Computed values

| Formula | Symmetry | System | Functional | Remark | Work function [eV] | measured |
|---|---|---|---|---|---|---|
| lacunar spinel V4GaS8 (001) | F-43m | 9.8 Å thick layer | DFT (PBE) | - | 5.14 | - |
| MnNiSe2 | R3m | two-dimensional (2D) nanosheet, 1-layer slab | DFT (LDA) | doubtful | 4.54 | - |
| TiNbO4 | - | film, in (100) orientation,, thickness ≈ 10 Å, indexed as {110} in the underlying tetragonal cell | revPBE+U | - | 4.61 | - |
| AuCu3Sn4 | C2/m | (010) surface, 8.4 Å film | DFT (r2SCAN) | - | 4.59 | - |
| CoSi2 | - | film, in (110) orientation,, slab thickness of about 11 Å | DFT (PBEsol) | - | 4.94 | - |
| Ni6AuCu2Sn3 (10-10) | P-3m1 | 10.9 Å thick layer | r²SCAN+rVV10 | - | 4.68 | - |
| YNiC2 (010) | Amm2 | 6.7 Å thick layer | DFT (LDA) | - | 4.58 | - |
| A7 Sb (10-11) | - | 14.4 Å thick layer | optB86b-vdW | - | 4.66 | Sb (R-3m): work function 4.7 eV |